DFT results

r2SCAN gives HfZrNb2Ge2 (I4mm) a density of 9.028 g/cm³, a mean distance to the nearest neighbour of 2.766 Å, a lattice constant a of 3.855 Å, a lattice constant c of 14.87 Å and a mean distance from the Zr site to its 5 nearest neighbours of 2.793 Å.
r2SCAN predicts that FLaTe (R-3m) has a density of 5.501 g/cm³, a mean distance to the nearest neighbour of 2.859 Å, a lattice constant a of 4.392 Å, a lattice constant c of 30.95 Å and a mean distance from the Te site to its 4 nearest neighbours of 3.195 Å.
r2SCAN predicts that Cs2Na2HfSe3S (P1) has a density of 3.714 g/cm³, a mean distance to the nearest neighbour of 2.802 Å, a lattice constant a of 6.881 Å, a lattice constant b of 6.882 Å, a lattice constant c of 7.894 Å and a mean distance from the Na site to its 4 nearest neighbours of 2.866 Å.
PBEsol gives Mg2Sc6BO (Fm-3m) a density of 2.984 g/cm³, a mean distance to the nearest neighbour of 2.466 Å, a lattice constant a of 9.159 Å and a mean distance from the B site to its 6 nearest neighbours of 2.312 Å.
r2SCAN+D3(BJ) gives Bi2SSe2 (C2/m) a density of 6.938 g/cm³, a mean distance to the nearest neighbour of 2.736 Å, a lattice constant a of 14.59 Å, a lattice constant b of 4.074 Å, a lattice constant c of 9.864 Å and a β of the conventional cell of 96.73 °.
r2SCAN gives GeINaO6 (P312) a density of 4.715 g/cm³, a mean distance to the nearest neighbour of 1.950 Å, a lattice constant a of 5.005 Å, a lattice constant c of 5.171 Å and a mean distance from the Na site to its 6 nearest neighbours of 2.422 Å.
r2SCAN gives In2O4Sr (Cmcm) a density of 6.738 g/cm³, a mean distance to the nearest neighbour of 2.192 Å, a lattice constant a of 3.283 Å, a lattice constant b of 10.73 Å, a lattice constant c of 10.67 Å and a mean distance from In to its 6 nearest neighbours of 2.220 Å.
r2SCAN gives Ag2InScO4 (P-3m1) a density of 6.365 g/cm³, a mean distance to the nearest neighbour of 2.095 Å, a lattice constant a of 3.251 Å, a lattice constant c of 12.53 Å and a mean distance from the Sc site to its 6 nearest neighbours of 2.133 Å.